Calculated properties

Q: What does r2SCAN ΔSCF on r2SCAN+rVV10 geometries give for a C atom (in C5H9O2; bonded to 2 C and O) of reacted acetylacetone (enol) (turned into C5H9O2 (with H from the slab, on Si)) on hydrogen-passivated Si(100)-2×1 surface with a single H on every dimer atom (θ = 0.85 nm⁻²) (remark: not checked against measurements; other products may be lower)?
A: The C 1s binding energy shift vs. gas-phase acetylacetone (reference C bonded to O and 2 C, bond lengths to non-H atoms 1.31, 1.38 and 1.49 Å) is -2.21 eV, the initial-state part of the C 1s shift (relative to C bonded to O and 2 C in gaseous Hacac, 1.31, 1.38 and 1.49 Å from its heavy neighbours) is -0.83 eV and the final-state (screening) part of the C 1s shift (relative to C bonded to O and 2 C in gaseous Hacac, 1.31, 1.38 and 1.49 Å from its heavy neighbours) is -1.38 eV.

Q: What does rev-vdW-DF2 give for the formation of Me-amd* and O* from CH3NC(CH3)(O)NCH3* on the (10-11) surface of ruthenium (Me-amd: N,N'-dimethylacetamidinate) (remark: not checked against measurements)?
A: The reaction energy relative to isolated adsorbed species, without coadsorbate interactions is -1.22 eV.

Task: estimate the r2SCAN-D4//ωB97X-D3(BJ) result for the gas-phase dissociative ionization e⁻ + AlMe(OtBu) → Al(OtBu) + CH3⁺ + 2 e⁻ (remark: not checked against measurements).
Answer: thermodynamic threshold energy at 0 K 11.63 eV

Q: What does r2SCAN with HSE06 band edges give for a zinc atom occupying a strontium lattice site (ZnSr) in cubic TiSrO3 (Pm-3m)?
A: The lowest stable charge state q is 0.00 e.

Task: estimate the HSE result for regular Si-Si bond near the Si4O5N2/Si(001) interface (depth in Si = 1.0 Å, relative to interface 1) (remark: one site in one model; shallow levels aren't counted).
Answer: defect charge stable across the Si bandgap 0.00 e

Task: estimate the PBE0-D3(BJ)//ωB97X-D3(BJ) result for the gas-phase dissociation GeCl(OMe) → Ge(OMe) + Cl (remark: not checked against measurements).
Answer: bond dissociation energy at 0 K 4.30 eV

Task: estimate the r2SCAN with semicore states result for a Ga atom (bonded to 4 O at 1.80 to 1.93 Å) in low-density amorphous InGaZnO4 (5.24 g/cm³) (undefected host, quenched structure no. 3) (remark: such values missed their lab check; a learned potential made the glass).
Answer: C_Q(⁷¹Ga) 20.5 MHz

Q: What does ωB97X-D3(BJ) give for the gas-phase reaction Al(CH3)3 + Si(OOH)(OSiH3)3 → Al(OOSi(OSiH3)3)(CH3)2 + CH4 (second reactant: a molecular model of a hydroperoxide; surface modeled: silica)?
A: The Al–C bond distance (reacting bond, first reactant) is 1.96 angstrom, the MBO of the reacting Al–C bond in reactant 1 is 1.05, the Hirshfeld charge q_Al in reactant 1 is 0.59 e, the H–O interatomic distance for the bond undergoing reaction in the second reactant is 0.97 angstrom and the H-O Mayer BO (reacting bond, reactant 2) is 0.96.

Task: estimate the PBE0-D3(BJ) on r2SCAN+rVV10 geometries result for the reaction Si-N + H2 → Si-H + H-N of one molecule with one Si-N bond in Si44N62H26 supercell representing amorphous SiN:H with 20 at% H (single typical site: bond length 1.71 Å, Si under attack with 4 N neighbors, departing N with 3 Si neighbors and angles to the bond of 111° and 131°) (remark: not checked against measurements; the glass is a bond-switching model).
Answer: pre-reactive complex energy relative to the separated reactants (free molecule and empty glass) 0.30 eV

Q: What does rev-vdW-DF2//r2SCAN+rVV10 give for the etch step *NbCl4 + *Cl → NbCl5(g) (the Nb is an adatom, and takes Cl from the terrace) on Nb(110) with 0.8 Cl/nm² on the terrace (1.23 nm² surface cell) (remark: not checked against measurements; its electronic state is in doubt)?
A: The ΔE_reaction (product adsorbed, most stable form found) is 0.66 eV and the product desorption energy from the most stable adsorption geometry found is 6.04 eV.

Q: What does harmonic transition-state theory on RPBE//rev-vdW-DF2 give for the reaction Ti(N(CH3)2)2(NH)* → Ti(N(CH3)2)2* + NH* on N/Ti-terminated TiN(100)?
A: The log10 of the forward rate constant in s⁻¹ at 200 °C is -15.3, the log10 of the forward rate constant in s⁻¹ at 300 °C is -10.5, the log10 of the forward rate constant in s⁻¹ at 400 °C is -7.1 and the log10 of the reverse rate constant in s⁻¹ at 300 °C, per site at unit coverages is 4.8.

Task: estimate the PW6B95-D3(BJ)//ωB97X-D3(BJ) result for the gas-phase reaction MoO2Br2 + SiH(OSiH3)3 → MoH(O)2Br + SiBr(OSiH3)3 (second reactant: a molecular model of a hydride; surface modeled: silica) (remark: not checked against measurements).
Answer: enthalpy of reaction at 298 K 41.6 kJ mol⁻¹

Task: estimate the HSE06 on r2SCAN geometries result for an O atom (bonded to 2 Ga and 1 Zn; 3.36 Å from the defect) at an O vacancy holding one H (charge -1; as H on metal; the missing O was bonded to 3 Ga; nearest metals Ga at 1.8 Å, Ga at 2.0 Å, Ga at 2.3 Å, In at 2.8 Å and Ga at 2.9 Å) in amorphous indium gallium zinc oxide with an atomic ratio of In:Ga:Zn = 1:4:1 (remark: such values missed their lab check; a learned potential made the glass; metals trap two of the electrons, and in HSE06 such forms are almost never as stable as charge +1; includes a lasting rearrangement of the glass).
Answer: C_Q (e²qQ/h) of ¹⁷O 4.58 MHz

Q: What does transition-state theory on rev-vdW-DF2//r2SCAN+rVV10 give for the reaction MoOCl4 → MoOCl3* + Cl* on bare iridium(111) (1.02 nm² supercell, gas pressure 10 Pa) (remark: this method missed its lab check on sticking probabilities; a lower, reacted state exists; other bonds change too; the adsorbed molecule has a nearly broken bond; the product can fall back, so it assumes a further step that takes 1 s)?
A: The log10 of the net rate per site in s⁻¹ at 150 °C, for this reaction in the absence of competing ones is 2.0, the log10 of the net rate per site in s⁻¹ at 250 °C, for this reaction in the absence of competing ones is 1.7, the log10 of the net rate per site in s⁻¹ at 350 °C, for this reaction in the absence of competing ones is 1.5 and the log10 of the net rate per site in s⁻¹ at 450 °C, for this reaction in the absence of competing ones is 1.3.

Task: estimate the PBEsol + Landauer transport result for the Σ81 (778)[1-10] symmetric tilt grain boundary in bcc Mo (remark: the same calculation in r2SCAN missed its lab check).
Answer: RA 0.688 fΩ m², 1 − T̄ (T̄ = mean electron transmission probability) 46.3 % and G/A (Landauer) 0.6723 ×10¹⁵ S/m²

Q: What does r2SCAN+rVV10 give for the ligand transfer F* + GeCl4 → Cl* + GeFCl3, which hands Cl to a top Al atom (originally bonded to 6 F) on α-AlF3(01-12) at its sixfold site (1.92 nm² cell) (remark: the saddle may be that of another motion)?
A: The chlorine-aluminum distance in the transition-state geometry, for the bond that forms is 2.89 angstrom, the germanium-fluorine distance in the transition-state geometry, for the bond that forms is 3.00 angstrom, the interatomic Ge-Cl distance in the activated complex (bond cleaved by the reaction) is 2.18 angstrom, the interatomic F-Al distance in the activated complex (bond cleaved by the reaction) is 2.20 angstrom and the lower bound on the imaginary frequency of the first-order saddle point is 119 cm^-1.

Task: estimate the optB88-vdW//rev-vdW-DF2 result for the reaction Rh(EtCp)(cod)* → Rh(EtCp)* + cod* on Rh(111) (cod: 1,5-cyclooctadiene) (remark: the same calculation in rev-vdW-DF2 missed its lab check; DFT didn't follow the whole path).
Answer: transition-state energy relative to the adsorbed reactant 1.46 eV and apparent activation energy relative to the gas-phase reactant -0.16 eV

Q: What does r2SCAN+rVV10 give for a slab model of the orthorhombic Pca21 HfO2 (111) surface (free-standing, 5 cation layers) (slab at +1.5% equibiaxial strain, polar axis along [001], coverage of 1 OH⁻ (positive face) and 1 H⁺ (negative face) per 46 Å²) (remark: not checked against measurements; sensitive to the arrangement of H)?
A: The vacuum level step across the film (positive-polarization side minus negative-polarization side) is 0.61 eV and the change in ionization potential relative to the bare film (from the bulk VBM, averaged over both surfaces) is -0.65 eV.

Q: What does PBE0-D3(BJ) give for the gas-phase reaction Re(CO)4 → Re(CO)3 + CO?
A: The initial-state Re-C bond length for the ligand that is lost is 1.987 angstrom, the Wiberg-Mayer bond order to the leaving group (total) is 0.90, the relaxed force constant (1/compliance constant) of the scissile bond is 260 N/m, the Q_Bader(L), L = leaving ligand, reactant geometry is -0.26 e and the vertical electronic dissociation energy (unrelaxed fragments) is 251 kJ mol⁻¹.

Q: What does GGA-PBEsol give for Cu/Cu(111), single adatom at a B-type step with alternating Cu and Ru edge atoms (remark: the same calculation in r2SCAN+rVV10 missed its lab check on barriers; the added element's arrangement is assumed)?
A: The migration barrier on the upper terrace, by hopping is 0.059 eV, the migration barrier along the step bottom, by hopping is 0.397 eV, the descent saddle-point energy for the hop mechanism, relative to the upper-edge adsorption site is 0.381 eV, the ΔEES for the hopping mechanism, ETS(descent) − ETS(terrace) is 0.107 eV, the step-descent barrier by exchange, from the upper step edge is 0.084 eV and the EES (exchange), descent saddle relative to terrace saddle is -0.190 eV.

Task: estimate the HSE06 on r2SCAN geometries result for a Zn atom (bonded to 4 O; 2.99 Å from the defect) at an O vacancy holding two H (charge +2; as one H on metal and a hydroxyl; the missing O was bonded to 1 In and 3 Zn; nearest metals Zn at 1.9 Å, Zn at 1.9 Å, In at 2.4 Å, Zn at 2.5 Å and Zn at 3.0 Å) in amorphous indium zinc oxide with an atomic In:Zn ratio of 1:3 (remark: such values missed their lab check; a learned potential made the glass).
Answer: ⁶⁷Zn quadrupole coupling constant (C_Q) -22.6 MHz

Q: What does r2SCAN + Boltzmann transport with a constant relaxation time give for Lu2ReC2 (Pnma) (r2SCAN structure, axes b < a < c) (remark: this method missed its lab check on Hall coefficients for a constant mean free path)?
A: The ordinary Hall coefficient for B ∥ a and ωcτ ≪ 1 at 295 K (RH < 0 for electrons) is -4.85 ×10⁻¹⁰ m³/C, the low-field ordinary Hall constant at 295 K for a field applied along the b direction (positive if hole-like) is 11.2 ×10⁻¹⁰ m³/C, the low-field ordinary Hall coefficient RH at 295 K for B ∥ c is -5.11 ×10⁻¹⁰ m³/C and the direction-averaged ordinary low-field Hall coefficient RH at 295 K (negative for electrons) is 0.425 ×10⁻¹⁰ m³/C.

Q: What does transition-state theory on r2SCAN+rVV10 give for the reaction GeH4(g) → GeH3* + H* (dissociative adsorption) at the two atoms of one dimer (bare Si and bare Si) on clean Si(001)-2×1 with one Sb atom at the nearest top-layer site of the same type, not bonded to the site (2.36 nm² surface cell) (remark: this method missed its lab check on barriers)?
A: The decadic logarithm of the rate per available site in 1/s, from the gas phase over the barrier, at 1 Torr and 400 °C is 3.0, the decadic logarithm of the rate per available site in 1/s, from the gas phase over the barrier, at 1 Torr and 600 °C is 3.0, the decadic logarithm of the rate per available site in 1/s, from the gas phase over the barrier, at 1 Torr and 800 °C is 3.1, the decadic logarithm of the rate per available site in 1/s, from the gas phase over the barrier, at 1 Torr and 1000 °C is 3.1, the log k (base 10, s⁻¹) referenced to the adsorbed state, T = 400 °C is 9.8 and the log k (base 10, s⁻¹) referenced to the adsorbed state, T = 600 °C is 10.3.

Q: What does ωB97X-D3(BJ) give for gaseous BCl2OC(CH3)(CHC(CH3)(O))?
A: The μ is 7.62 D.